First-principles data

With DFT (r2SCAN), we obtain for the (10-10) surface of Pd2InGa in P63/mmc (10.8 Å film) a workfunction of 4.41 eV.
Calculations on a two-dimensional structure of VSn2S6 in No. 148 (1-layer-thick film) with DFT (r2SCAN) (remark: doubtful) yield a workfunction of 6.29 eV.
Calculations on a (110)-oriented Zr5Zn surface in No. 123 (6.7 Å thick film) with hybrid DFT (HSE06) yield a workfunction of 3.86 eV.
Calculations on a (110)-oriented RuPdGa2 surface in No. 225 (10.7 Å thick film) with DFT (LDA) yield a workfunction of 5.09 eV.
With WC, we obtain for a (010)-oriented ZrTiSi4 surface in No. 2 (15.1 Å thick film) a workfunction of 3.63 eV.
With DFT-PBEsol, we obtain for a (101)-oriented V5Mo4Rh surface in No. 123 (11.9 Å thick film) a workfunction of 3.79 eV.
Calculations on a (110)-oriented Mg3PtAu2 surface in No. 123 (6.7 Å thick film) with HSE12s yield a workfunction of 4.06 eV.
Calculations on the (110) surface of HfPdAgAl in F-43m (9.1 Å film) with optB86b-vdW yield a workfunction of 4.30 eV.
With DFT (r2SCAN), we obtain for the (001) surface of MgSc3In in Cmcm (4.6 Å film) a workfunction of 3.61 eV.
With DFT-PBEsol, we obtain for a (110)-oriented Y4AgAl3 surface in No. 123 (10.0 Å thick film) a workfunction of 3.40 eV.
With r2SCAN+rVV10, we obtain for the (110) surface of ZrNbN in P4/nmm (9.3 Å film) a workfunction of 3.82 eV.
With vdW-DF3-opt2, we obtain for the (110) surface of LiScIrSb in F-43m (9.0 Å film) a workfunction of 2.87 eV.
With HLE16, we obtain for a (110)-oriented Nb2Co2GaSb surface in No. 122 (4.1 Å thick film) a workfunction of 4.55 eV.
With HISS, we obtain for a film, in (001) orientation, of Sc2ZrN3 (approximately 10 Å thick, {110} in cubic notation, with indium replacing the outermost scandium) a workfunction of 4.67 eV.
With DFT (r2SCAN), we obtain for a (010)-oriented LaScC surface in No. 59 (9.2 Å thick film) a workfunction of 2.67 eV.
Calculations on a (11-20)-oriented IrCo2NiGa4 surface in No. 166 (4.1 Å thick film) with DFT (r2SCAN) yield a workfunction of 4.88 eV.